First-principles data

| Compound | System | Theory | Remark | Electron affinity from the bulk CBM at the positive polar surface [eV] | Electron affinity (EA) based on the bulk conduction band edge, on the face with negative polarisation charge [eV] |
|---|---|---|---|---|---|
| freestanding Hf0.5Zr0.5O2 membrane with (001) faces and 6 cation layers, derived from the polar oIII polymorph (Pca2_1) | polar axis along [001], Hf and Zr ordered in alternate layers, 1×2 supercell, F⁻ adsorbates (positive face) paired with substitutional F_O (negative face), 3 of each per 53 Å² | HSE06 on r2SCAN+rVV10 geometries | not checked against measurements; it may have no barrier to the lower form; only metastable; the k-mesh can miss a band edge | 2.72 | 2.83 |